VMnAl2 in P4/mmm by r2SCAN+rVV10 -> D(E) averaged from about 0.4 eV below to about 0.4 eV above EF 0.572 states/eV per atom, degree of spin polarisation around EF -20.55 %, largest local spin magnetic moment μ_spin 3.164 μ_B
Sc5Ga2Te in Fmmm, neutral V_Te center, 32-atom supercell by PBEsol -> D(E) averaged from about 0.4 eV below to about 0.4 eV above EF 1.221 states/eV per atom